Simulation summary

## lithium scandate (LiScO2) (#166)
DFT-r2SCAN results
formation energy from the elements: -3.08 eV per atom

## Nb2MoSe2Te4 (P3m1)
r2SCAN-L results
remark: doubtful: it includes the strain energy of another functional's geometry
formation energy from the elements: -0.50 eV per atom

## BaCaPt (P4/nmm)
SOGGA results
formation energy from the elements: -0.54 eV per atom

## Au5Ti3 (#123)
mBEEF results
remark: doubtful: it includes the strain energy of another functional's geometry
formation energy from the elements: -0.57 eV per atom

## βII-lithium manganese silicate
PBE+U results
formation energy from the elements: -2.70 eV per atom

## InTlF2 (#38)
SCAN results
remark: doubtful: it includes the strain energy of another functional's geometry
formation energy from the elements: -1.78 eV per atom

## FeVSrP2 (#119)
DFT-r2SCAN results
remark: doubtful
formation energy from the elements: -0.92 eV per atom

## SnLiNaF6 (#149)
DFT-PBEsol results
formation energy from the elements: -2.71 eV per atom